Calculated properties

| Compound | Space group | Functional | Result |
|---|---|---|---|
| Ni1 Pt3 Si4 | Pm | r2SCAN meta-GGA | lattice parameter a 5.463 Å; b 3.548 Å; c-axis lattice parameter 5.911 Å; lattice angle β of the conventional cell 90.19 ° |
| ordered AlP$_{0.8}$As$_{0.2}$ | I$\bar{4}$ | DFT (PBE) | lattice parameter a 8.773 Å; c-axis lattice parameter 5.549 Å; ρ 2.595 g/cm^3; nearest-neighbor distance averaged over all atoms 2.393 Å; average distance from P to its 4 nearest neighbors 2.388 Å |
| ordered Mg$_{0.5}$Cd$_{0.5}$Te | I$\bar{4}$2d | DFT (PBEsol) | lattice parameter a 6.457 Å; c-axis lattice parameter 12.95 Å; ρ 4.821 g/cm^3; nearest-neighbor distance averaged over all atoms 2.792 Å; average distance from Mg to its 4 nearest neighbors 2.786 Å |
| Cd2 Hg1 S1 Se2 | Imm2 | DFT (PBEsol) | lattice parameter a 4.256 Å; b 4.260 Å; c-axis lattice parameter 17.98 Å; ρ 6.268 g/cm^3; nearest-neighbor distance averaged over all atoms 2.585 Å; shortest interatomic distance 2.535 Å |